Q: What does DFT-r2SCAN give for Sr4Dy2NiGa2O11 (No. 12)?
A: The ρ is 6.66 g/cm³ and the E_hull (compound itself excluded from the hull) is 39 meV/atom.

Task: estimate the DFT-r2SCAN result for ordered Ta0.5Nb2.5Sn (No. 115).
Answer: ρ 9.84 g/cm³, E_hull (compound itself excluded from the hull) 0 meV/atom, cohesive energy (E_coh) 6.03 eV per atom and total density of states (TDOS) at E_F 1.18 per eV per atom

Q: What does r²SCAN+U give for Lu2Ni2O7 (No. 227)?
A: The ρ is 8.45 g/cm³ and the E_hull (compound itself excluded from the hull) is 33 meV/atom.

Task: estimate the r²SCAN+rVV10 result for TmTh2Pt2AgSn3 (Imm2).
Answer: ρ 10.84 g/cm³ and E_hull (compound itself excluded from the hull) 31 meV/atom

Q: What does r²SCAN+rVV10 give for Zn11Se10 (P-4m2)?
A: The ρ is 5.15 g/cm³, the E_hull (compound itself excluded from the hull) is 57 meV/atom and the cohesive energy (E_coh) is 2.90 eV per atom.

Task: estimate the DFT-r2SCAN result for HfTi3N5 (No. 8).
Answer: ρ 6.59 g/cm³, E_hull (compound itself excluded from the hull) 82 meV/atom, cohesive energy (E_coh) 6.66 eV per atom and total density of states (TDOS) at E_F 0.22 per eV per atom

Task: estimate the r²SCAN+rVV10 result for CdSi7P2 (No. 119).
Answer: ρ 3.00 g/cm³, E_hull (compound itself excluded from the hull) 53 meV/atom and cohesive energy (E_coh) 4.27 eV per atom

Task: estimate the DFT-r2SCAN result for Tl2Ta3NbO11 (No. 15).
Answer: ρ 9.39 g/cm³, E_hull (compound itself excluded from the hull) 8 meV/atom and cohesive energy (E_coh) 6.56 eV per atom

Q: What does DFT-r2SCAN give for Li5Ag4Sb3 (No. 119)?
A: The ρ is 6.23 g/cm³, the E_hull (compound itself excluded from the hull) is 23 meV/atom, the cohesive energy (E_coh) is 2.64 eV per atom and the total density of states (TDOS) at E_F is 0.01 per eV per atom.

Task: estimate the r²SCAN+rVV10 result for Tl2Sb3AsO12 (No. 149).
Answer: ρ 7.13 g/cm³, E_hull (compound itself excluded from the hull) 58 meV/atom, cohesive energy (E_coh) 4.14 eV per atom and total density of states (TDOS) at E_F 0.26 per eV per atom

Q: What does DFT-r2SCAN give for Li3PbBi3Te7 (No. 146)?
A: The ρ is 6.65 g/cm³, the E_hull (compound itself excluded from the hull) is 24 meV/atom and the cohesive energy (E_coh) is 2.74 eV per atom.

Q: What does DFT-r2SCAN give for MnCo4 (No. 139)?
A: The ρ is 8.42 g/cm³, the E_hull (compound itself excluded from the hull) is 18 meV/atom, the cohesive energy (E_coh) is 4.51 eV per atom and the total density of states (TDOS) at E_F is 0.76 per eV per atom.